{"formula": "Ag2AsHSe4", "sg": "P1", "xc": "r2SCAN meta-GGA", "calculated direct band gap [eV]": 0.87}
{"formula": "Cs2CuCl4", "sg": "Pnma", "xc": "HSE06 hybrid DFT", "calculated direct band gap [eV]": 2.55}
{"formula": "CdCl8Ge2Sn", "sg": "P-1, No. 2", "xc": "HSE06 hybrid DFT", "calculated direct band gap [eV]": 3.59, "calculated SOC-corrected band gap [eV]": 3.33, "calculated Eg^dir (with SOC) [eV]": 3.57}
{"formula": "HfN3RbTi", "sg": "Cmcm, No. 63", "xc": "r2SCAN meta-GGA", "calculated direct band gap [eV]": 1.29, "calculated SOC-corrected band gap [eV]": 1.27}